formula; case; theory; contribution of silicon 3s atomic orbitals to the molecular orbital holding the excess electron in the relaxed anion [%]; contribution of iodine 5p atomic orbitals to the molecular orbital holding the excess electron in the relaxed anion [%]; contribution of bromine 4p atomic orbitals to the molecular orbital holding the excess electron in the relaxed anion [%]; contribution of silicon 3p atomic orbitals to the molecular orbital holding the excess electron in the relaxed anion [%]; r_rms (added-electron orbital, anion at its optimized geometry) [Å]
gaseous SiClBr2I; name: dibromochloroiodosilane; ωB97M-V//ωB97X-D3(BJ); 29; 27; 22; 14; 2.5